According to DFT-r2SCAN, LaRhC2(112) (space group P4_1, no. 76) (C-terminated, with C and LaC2 beneath and, on the other side, Rh-terminated, with LaRh2 beneath) has a mean surface energy of 1.19 J/m² and a mean tensile surface stress averaged over directions of 0.3 N/m.

According to DFT-r2SCAN, the (0001) surface of AlB2 (space group P6/mmm) (ending in half a plane of Al over 2 B) has an outer atoms move out from slab middle (Al) of -0.11 Å.

At the r2SCAN+rVV10 with HSE06 band edges level, Se vacancy in wurtzite CdSe (space group P63mc) (in the growth that favours it most) (remark: further charges may be stable) shows a formation energy with Fermi level in mid gap of 1.25 eV.

At the r2SCAN with HSE06 band edges level, a Ni interstitial defect in 4H-silicon carbide (space group P6_3mc, no. 186) (in the growth that favours it most) (remark: further charges may be stable) shows a formation energy with Fermi level in mid gap of 4.29 eV.

At the r2SCAN with HSE06 band edges level, a Ca dopant on a Sm site in samarium iodate (space group P2_1/c, no. 14) shows an emission width at 300 K (electron capture at charge 0) of 0.68 eV.

According to DFT-HSE06, a Sn dopant on a W site in 2H-tungsten diselenide has a zero phonon line (electron capture at charge 0) of 0.93 eV, a relaxation energy (electron capture at charge 0) of 0.07 eV, an emission peak if radiative (electron capture at charge 0) of 0.86 eV and an emission width at 300 K (electron capture at charge 0) of 0.14 eV.

At the DFT-HSE06 level, a Hg vacancy in ordered Mg0.5Hg0.5Se (space group P-4m2, no. 115) (remark: further charges may be stable) shows a transition level above valence band (+2/0) of 0.51 eV, a transition level below conduction band (+2/0) of 1.00 eV, a transition level above valence band (0/-2) of 0.87 eV and a transition level below conduction band (0/-2) of 0.64 eV.

At the r2SCAN+rVV10 level, Y2SnTe4(20-1) (space group C2/m, no. 12) (Te-terminated, with Y beneath) shows a surface energy of 0.41 J/m2.

At the r2SCAN+U level, LiCrSi2O6(010) (space group P2_1/c, no. 14) (terminated by a half layer of Li2O4, with CrSi2O2, O, O, O, O, CrSi2O2 and Li2O4 beneath) shows a filled surface states above valence top of 0.68 eV, an empty surface states below conduction bottom of 1.67 eV and a tensile surface stress averaged over directions of 1.3 N/m.

At the DFT-HSE06 level, a La dopant on a Sr site in Sr5Ge2N6 (space group C2/c, no. 15) (site 8f at 0.16 0.41 0.72) shows a transition level above valence band (+1/0) of 2.51 eV and a transition level below conduction band (+1/0) of 0.00 eV.

At the DFT-r2SCAN level, the (001) surface of orthorhombic Ca2Si (space group Pnma) (ending in Ca over Si, from the bulk band edges) shows an ionization potential of 2.61 eV.

At the r2SCAN+U level, sodium iron trifluoride(001) (space group Cmcm, no. 63) (NaF-terminated, with F beneath, from the bulk band edges) shows an ionization potential of 4.58 eV.

At the DFT-r2SCAN level, the (10-11) surface of MgZn2N2 (space group P-3m1) (ending in Zn over N, from the bulk band edges) shows an electron affinity of 3.15 eV.

According to DFT-r2SCAN, a C dopant on a N site neighboring a Sn dopant on a Ga site in α-gallium nitride has a transition level above valence band (+1/0) of -0.10 eV.

According to DFT-HSE06, BiCuO2(010) (space group C2/m, no. 12) (BiCuO2-terminated, with BiCuO2 beneath, from the bulk band edges) has an electron affinity of 3.30 eV.

According to PBE0, an Y dopant on a Hf site neighboring an Y dopant on a Hf site in ferroelectric orthorhombic hafnium oxide (remark: the host may rearrange around Y_Hf–Y_Hf(+1)) has a transition level above valence band (+1/0) of 0.89 eV.

According to DFT-r2SCAN, the (103) surface of NiPd2Zn3 (space group P4/mmm) (ending in NiPd2Zn3 over NiPd2Zn3) has a surface energy of 1.43 J/m2.

According to r2SCAN with HSE06 band edges, Mg on Al's site in Ca3Al3NbSi2O14 (space group P321) has an emission width at 300 K (electron capture at charge 0) of 0.88 eV.

According to DFT-HSE06, Ga on Sn's site next to Ga on Sn's site in alpha-SnO (space group P4/nmm) has a binding energy (positive if they attract) (Ga_Sn(+1) + Ga_Sn(+1) → Ga_Sn–Ga_Sn(+2)) of 0.77 eV, a binding energy (positive if they attract) (Ga_Sn(0) + Ga_Sn(0) → Ga_Sn–Ga_Sn(0)) of 0.58 eV and a binding energy (positive if they attract) (Ga_Sn(-1) + Ga_Sn(-1) → Ga_Sn–Ga_Sn(-2)) of -0.18 eV.

According to r2SCAN+rVV10, C8H4O4Sn(001) (space group C2, no. 5) (H-terminated, with H and C beneath) has a surface energy of 0.09 J/m2.

At the r2SCAN+rVV10 level, Sn5S6(131) (space group C2/m, no. 12) (Sn5S6-terminated, with Sn5S6 beneath) shows a work function of 4.59 eV.

At the r2SCAN+U level, Ni3O4(201) (space group Cmmm, no. 65) (O-terminated, with Ni3O2 beneath, from the bulk band edges) shows an electron affinity of 5.01 eV.

At the DFT-HSE06 level, F on S's site in Sr2SnS4 (space group Ama2) (site 4b at 0.25 0.07 0.81) shows a transition level above valence band (+1/-1) of 2.27 eV and a transition level below conduction band (+1/-1) of 1.34 eV.

At the r2SCAN with HSE06 band edges level, an Al vacancy in ordered In0.5Al0.5P (space group I-42d, no. 122) shows a transition level above valence band (+3/+1) of 0.47 eV, a transition level below conduction band (+3/+1) of 1.89 eV, a transition level above valence band (-2/-3) of 1.60 eV and a transition level below conduction band (-2/-3) of 0.75 eV.

At the DFT-r2SCAN level, a neutral Cr vacancy in Cr2AlC MAX phase (space group P63/mmc) (Cr-rich) shows a unrelaxed formation energy of 2.51 eV and a change of net moment of 2.4 μB.

According to r2SCAN with HSE06 band edges, interstitial Y in KY3F10 (space group Fm-3m) (in the growth that favours it most) has a formation energy with Fermi level at valence band top (charge +3) of -16.97 eV, a formation energy with Fermi level at valence band top (charge +2) of -10.49 eV, a formation energy with Fermi level at valence band top (charge +1) of -3.54 eV, a formation energy with Fermi level at valence band top (charge 0) of 4.66 eV and a formation energy with Fermi level at valence band top (charge -1) of 13.47 eV.

According to DFT-r2SCAN, pyrochlore indium germanate has a nearest neighbours (Ge–O) of 1.88 Å and a nearest neighbours (In–O) of 2.11 Å.

At the r2SCAN with HSE06 band edges level, O vacancy in Sr2HfO4 (space group I41/acd) (site 16d at 0 0.25 0.29) (remark: further charges may be stable; The perfect crystal gains by a distortion that a defect or a carrier set off in another calculation, so it is probably unstable at 0 K, and these numbers are for the undistorted form) shows a transition level above valence band (+2/+1) of 3.24 eV, a transition level below conduction band (+2/+1) of 2.31 eV, a transition level above valence band (+1/0) of 4.18 eV and a transition level below conduction band (+1/0) of 1.37 eV.

According to r2SCAN with HSE06 band edges, a P dopant on a Si site in Tb3CuSiSe7 (space group P6_3, no. 173) has an emission width at 300 K (hole capture at charge 0) of 0.35 eV.

At the r2SCAN with HSE06 band edges level, a Mg dopant on a Ga site in CuPt-type In0.5Ga0.5P (in the growth that favours it most) shows a formation energy with Fermi level at valence band top (charge 0) of 0.92 eV and a formation energy with Fermi level at valence band top (charge -1) of 0.96 eV.

According to r2SCAN+rVV10 with HSE06 band edges, F on O's site in V2O5 (space group C2/m) (site 4i at 0.15 0 0.48) (remark: further charges may be stable) has an emission width at 300 K (hole capture at charge 0) of 0.43 eV.

According to DFT-HSE06, gallium metaphosphate(100) (space group P2_1/c, no. 14) (terminated by 2 O, with Ga beneath, from the bulk band edges) has an electron affinity of 1.98 eV.